Computed values

BLYP run on LaGaGe in P6/mmm finished: average DOS within approximately ±0.2 eV of the Fermi level = 0.318 states/eV per atom
DFT-r2SCAN run on RuPt in P-3m1, on the lattice of RuNi finished: average DOS within approximately ±0.2 eV of the Fermi level = 1.031 states/eV per atom, mean Fermi velocity ⟨vF⟩ = 4.290 10⁵ m/s, direction-averaged ωp = 7.729 eV, in-plane Drude plasma frequency = 7.948 eV, unscreened plasma frequency along c = 7.271 eV, product of resistivity and electron mean free path, averaged over directions = 4.785 10⁻¹⁶ Ω m²